Formula; Space group; Theory; Calculated bandgap [eV]
RaHfS3; Pnma; DD-r2SCANH with spin-orbit coupling; 2.20